{"formula": "SrCrF4", "sg": "I4/mcm", "xc": "r2SCAN+U shifted to the HSE06 gap", "ordinary index n_o at 589 nm (E ⊥ c)": 1.51, "real part of the refractive index for E ∥ c at 589 nm": 1.50}
{"formula": "Sr₂CoUO₆", "sg": "P2₁/c", "xc": "r2SCAN+U", "Co 3d electron count per atom (filled states)": 7.1, "normalized first moment of the occupied Co 3d projected density of states about the VBM [eV]": -2.66, "U 6d electron count per atom (filled states)": 1.8, "normalized first moment of the occupied U 6d projected density of states about the VBM [eV]": -3.84, "U 5f electron count per atom (filled states)": 2.4, "normalized first moment of the occupied U 5f projected density of states about the VBM [eV]": -2.47}